First-principles data

r2SCAN ΔSCF on r2SCAN+rVV10 geometries predicts that a C atom (in C2H5Zn; bonded to 3 H and C) of the adsorbed product of the step Si-H* + ZnEt2 → Si-ZnEt* + C2H6 on Si0.5Ge0.5(100)-(2×1) with the dangling bond of every dimer atom saturated by one H (at a coverage of 0.82/nm²) (remark: not checked against measurements; one random arrangement of the alloy; the product may have lower forms) has a C 1s core-level shift (CLS) relative to C bonded to 3 H and C in gas-phase ZnEt2 of -1.12 eV, an initial-state part of the C 1s shift (relative to C bonded to 3 H and C in gaseous ZnEt2) of 0.27 eV and a C 1s CLS, final-state part, vs. C bonded to 3 H and C in ZnEt2(g) of -1.39 eV.

LAK on r2SCAN geometries predicts that a Zn atom (with a share of the trapped electrons; neighbours O at 1.90, 2.03 and 2.11 Å; nearest metal Ga at 2.43 Å; 2.58 Å from the defect) at an O vacancy holding one H (charge -1; as H on metal; the missing O was bonded to 1 Ga and 3 Zn; nearest metals Zn at 1.7 Å, Zn at 1.9 Å, Ga at 2.2 Å, Zn at 2.6 Å and Ga at 3.2 Å) in amorphous oxide of Ga and Zn in the atomic ratio 1:1 (remark: such values missed their lab check; a learned potential made the glass; metals trap two of the electrons) has a ⁶⁷Zn quadrupole coupling constant (C_Q) of 35.2 MHz and a quadrupolar asymmetry parameter ηQ of 0.63.

r2SCAN on r2SCAN+rVV10 geometries gives a free-standing (111) film of 6 cation layers cut from polar orthorhombic (Pca21) ZrO2 (polar axis c, with 1 × (OH⁻ added on the positive face and H⁺ added on the negative face), doped with 1 Ti for Zr per 46 Å² cell, dopants in the outermost cation layer at the polarization's positive face) (remark: not checked against measurements) an energy to dissolve rutile TiO2 in the host and precipitate monoclinic ZrO2 of 0.099 eV per Ti.

HSE06 predicts that Sr on Sb's site in orthorhombic Sb2Se3 (Pnma) (on the 4c site with 6 Se neighbours at a mean 2.95 Å) (remark: not checked against measurements) has a (-/+) thermodynamic transition level above the valence band edge of 0.37 eV and a (-/+) thermodynamic transition level below the conduction band edge of 1.07 eV.

r2SCAN ΔSCF on HSE06 geometries predicts that an O atom (bonded to 3 Al at 1.73 to 1.87 Å; 2.4 Å from the defect's centre; 2.0 Å into the amorphous Al2O3 from the interface) at an O vacancy (charge +2; 1.0 Å into the amorphous Al2O3 from the interface) in a stack of amorphous Al2O3 on (-201) β-Ga2O3 (remark: atoms' shifts narrowly missed their lab check; one small model of the interface; the glass has partly ordered; includes this model's interface dipole) has an O 1s binding-energy shift (ΔEB) with respect to the average line in the β-Ga2O3 without the defect of 1.46 eV.

DD-r2SCAN predicts that Ca on Ga's site next to Ge on Ga's site in β-Ga2O3 (C2/m) (in its lowest form at each charge) (remark: not checked against measurements) has a lowest principal elastic dipole moment at charge 0 (positive sign: defect expands the lattice) of 10.9 eV, a middle principal value of the elastic dipole tensor Pij at q = 0 (positive = expands the crystal) of 13.6 eV and a maximum eigenvalue of the elastic dipole tensor Pij for q = 0 (positive = expansive) of 16.7 eV.

r2SCAN+rVV10 on r2SCAN geometries gives the recoil ejection of Si from the surface of α-cristobalite SiO2(101) surface with 4.9 Cl atoms per nm² (Si bonded to 4 O atoms of the slab and 3.37 Å lower than the highest atom, initial velocity along the outward normal, 1.63 nm² supercell, T = 0 K) (remark: not checked against measurements) a frozen-geometry removal energy E_rem of neutral Si of 21.63 eV.

ωB97X-D3(BJ) predicts that the insertion channel of the gas-phase SiF2 + SiBr4 reaction leading to SiBr3SiBrF2 has a S(TS) − S(separated reactants) at 298 K and 1 bar on the singlet spin surface of -160.3 J/(mol K) and a ZPE contribution to ΔH‡ relative to the separated reactants on the singlet surface of 3.3 kJ/mol.

HISS gives Au on Si's site next to interstitial O in diamond cubic Si (Fd-3m) (net spin 1 μB at charge 0 and 0 μB at charge -1) (remark: such values missed their lab check) an emission FWHM at 0 K for electron capture in charge state 0 of 0.12 eV and a full width at half maximum of the emission band at 0 K for hole capture at charge -1 of 0.13 eV.

PBEsol gives the band of the antisymmetric N-H stretch of weakly hydrogen-bonded NH2 bonded to Hf and Si (one mode per cell) at the reacting site before the step N-HfCl2(NH2)* + NH3 → N-HfCl(NH2)2* + HCl (earlier: HfCl4 binds at N-H and loses Cl as HCl, then NH3 replaces the grafted group's Cl with NH2, releasing HCl) on (0001) surface of β-Si3N4 bearing 6.0 NH2 and 6.0 NH per square nanometer (cell area 1.5 nm²) (remark: not checked against measurements; rough, from few k-points) a total in-plane IR intensity per cell (both components added) of 100 km/mol.

HSE06 gives V_N near the a-Al2O3/a-Si3N4 interface (layer: amorphous Si3N4, distance from interface 2: 5.2 Å, bonded atoms: 3 Si) (remark: one site in one model; one charge is only metastable; the defect moves or rebonds away from this site; its rebonding leaves an atom further out short of a bond; not converged with the cell's size; this method missed its lab check) a +3/+2 CTL referenced to the VBM of amorphous Si3N4 of 5.07 eV, an energy from the +3/+2 transition level up to the amorphous Si3N4 CBM of -0.62 eV, a +3/+2 CTL referenced to the VBM of amorphous Al2O3 of 7.19 eV and an energy from the +3/+2 transition level up to the amorphous Al2O3 CBM of -1.75 eV.

transition-state theory on r2SCAN+rVV10 gives a single Ag adatom at a B step (with a triangular microfacet) of Au(111) (remark: this method missed its lab check on barriers; the prefactor is assumed, and may be tenfold off) a Γex per path for step descent at 25 °C of 8.9e+06 s⁻¹, a Γex per path for step descent at 100 °C of 9.7e+07 s⁻¹, a Γex per path for step descent at 250 °C of 1.5e+09 s⁻¹ and a Γex per path for step descent at 400 °C of 6.8e+09 s⁻¹.

r2SCAN on r2SCAN+rVV10 geometries gives the reaction Si-CH3 + CH3OH → Si-OCH3 + CH4 of one molecule with one Si-CH3 bond in Si22C22O33H66 model of organosilicate glass (SiCOH) with a methyl-to-silicon ratio of 1 (for the bond with the lowest-energy transition state found) (remark: barely checked against measurements; the glass is a bond-switching model; probably about 0.2 eV too low, to judge by coupled cluster on molecules) a transition-state energy above the molecule's lowest state beside the bond of 1.82 eV.

HSE06-D3(BJ)//r2SCAN+rVV10 predicts that the etch step *ZrF2 + HCl(g) → *ZrF2-Cl + H (on 1 O) (HCl splitting its H-Cl bond) on fluorinated monoclinic ZrO2(001), with 7.5 bridging F per nm² (1.07 nm² surface cell) (remark: not checked against measurements) has a product energy relative to the separated reactants of -1.32 eV.

LDA predicts that silicon and cerium co-doped tetragonal-phase Hf0.5Zr0.5O2 (P42/nmc), at 6.25% and 6.25% of cation sites, respectively (0 GPa, Hf14Zr14Si2Ce2O64 quasirandom supercell, single configuration) (remark: the same calculation in r2SCAN+rVV10 missed its lab check; the tetragonal cell is distorted, and is tetragonal only on average; the cell is held, and may deform if free; linear only in small fields; functionals disagree widely; the atoms moved further after the cell was relaxed, which leaves some stress) has a ⟨ε^S⟩, static relative permittivity of 53.3, a smallest eigenvalue of the static εr tensor at zero strain change of 20.8, an intermediate principal value of the clamped static dielectric tensor of 46.5 and a largest principal static relative permittivity ε^S of 92.6.

r2SCAN+rVV10 predicts that O2 on fluorinated cubic bixbyite In2O3(111) at 10.1 F nm⁻² (coverage 0.56 × 10¹⁴ cm⁻², molecular state) (remark: one of several forms of this termination) has a shortest adsorbate–surface O–In distance of 2.64 Å and a largest change in O-O bond length on adsorption of 0.000 Å.

PBE0-D3(BJ)/SMD//B3LYP-D4 gives Ge-Si bond oxidation in an aqueous medium with H2O2 as the oxidizing agent (SiGe represented by a Ge(SiH3)(OH)2-SiH3 cluster) (6 extra explicit H2O, [etchant] = 1 M, multistep oxidation, not the lowest path found) (remark: this method missed its lab check; rough, as a constrained structure stands in for a saddle; ωB97M-V's barriers for Ge and SiGe are far above those from measured etch rates) a Gibbs free energy of activation ΔG‡ at 25 °C for the greatest climb from the reactants or any previously reached minimum of 74.1 kJ/mol.

optB86b-vdW on r2SCAN geometries gives a Ge-for-vanadium substitution in V2N (vanadium nitride) (P-31m, no. 162) (remark: not checked against measurements) a Ge impurity formation energy, referenced to bulk Ge and bulk V of 3.42 eV.

HSE06 on r2SCAN geometries predicts that an O atom (bonded to 4 In at 2.14 to 2.32 Å) in amorphous oxide of In and Ga in the atomic ratio 3:1 (melt-quench model no. 8, without defects) (remark: such values missed their lab check; a learned potential made the glass) has a ¹⁷O quadrupole coupling C_Q (eQV_zz/h) of -1.38 MHz.

r2SCAN+rVV10//rev-vdW-DF2 predicts that the reaction Ru(tmm)(CO)3* + O* → Ru(CO)3* + CH2C(CH2)CH2O* on Ru(10-15) precovered with 8.9 O per nm² (1.69 nm² cell, tmm: trimethylenemethane) (remark: the same calculation in rev-vdW-DF2 missed its lab check on clean surfaces' barriers; the layer rearranges into a higher form than its reference, and a lower one may exist; an adsorbed state may be short-lived; the layer rearranges into a lower form than its reference; the layer has a lower arrangement that the search missed; the barrier may be far too high, as the path may not begin at the reactant's lowest pose; the search may have missed a lower arrangement of the layer; the barrier may be too low, as DFT didn't follow the whole path; DFT didn't follow the whole path) has a transition-state energy relative to the separately adsorbed reactants of 2.37 eV.

r2SCAN gives an O atom (neighbours In at 2.06 Å (which has 4 O), In at 2.21 Å (6 O), In at 2.24 Å (5 O), In at 2.25 Å (6 O); 2.52 Å from the defect) at an O vacancy (charge +2; the missing O was bonded to 3 In and 1 Zn; nearest metals Zn at 2.2 Å, In at 2.4 Å, In at 2.5 Å, In at 2.6 Å and In at 3.0 Å) in amorphous mixed oxide of indium, gallium and zinc in the atomic proportions 5:1:3 (remark: such values missed their lab check; a learned potential made the glass) a ¹⁷O quadrupole coupling C_Q (eQV_zz/h) of -1.87 MHz and a quadrupolar asymmetry parameter ηQ of 0.65.

r2SCAN+rVV10 predicts that Mn_4 cluster on TiN(111) with F at 100% of the next-layer N sites (energetically best arrangement flat on the substrate) (remark: the program warned about an electronic state; an idealized termination) has a shortest Mn-Mn internuclear distance in the cluster of 2.65 Å, a minimum distance to surface F atoms of 2.22 Å, a cluster net charge from Bader analysis of 1.07 e, a net Hirshfeld spin moment of the cluster of 8.8 Bohr magnetons and a cluster–support adhesion energy, E_adh (gas-phase cluster fixed in the adsorbed geometry as reference, positive for binding) of 1.47 eV.

DD-PBE0 on HSE06 geometries gives Pt on Si's site in 4H-SiC (P63mc) (4H polytype, charge -1, spin 3/2, on the hexagonal site of Si, about C3v symmetry, nucleus: Si with 4 C at 1.84 to 1.90 Å, 3.11 Å from the atom with the most spin, mean of 3 alike) (remark: the isotropic part lacks core polarization) a ²⁹Si Fermi contact term of -3.84 MHz and a b(²⁹Si) (A∥ = a + 2b) of -0.46 MHz.

r2SCAN ΔSCF on r2SCAN+rVV10 geometries predicts that an N atom (bonded to 2 C and Zr; accepting an H bond from O) of intact adsorbed ZrCp(NMe2)3 on amorphous Al2O3 with 7.2 OH per nm² (coverage 0.45 per nm²) (remark: not checked against measurements; one small patch, and a learned potential made the glass; the surface is metastable, as it has a lower form; at best metastable, as a reacted form is lower; a bond of the surface opens) has a ΔEB(N 1s) referenced to the mean of 3 N atoms bonded to 2 C and Zr in gas-phase CpZr(NMe2)3 of 0.25 eV, an initial-state part of the N 1s shift (relative to N bonded to 2 C and Zr in gaseous ZrCp(NMe2)3, a mean over 3 such atoms) of 0.98 eV and a final-state (screening) part of the N 1s shift (relative to N bonded to 2 C and Zr in gaseous ZrCp(NMe2)3, a mean over 3 such atoms) of -0.73 eV.